| Compound | Space group | Theory | Remark | Energy of mixing from Pt6GaSn and Pt6GeSn in the P4/mmm structure [meV/atom] |
|---|---|---|---|---|
| tetragonal Pt12GaGeSn2 | I4/mmm | GGA-PBEsol | doubtful: it includes the strain energy of another functional's geometry | -6.157 |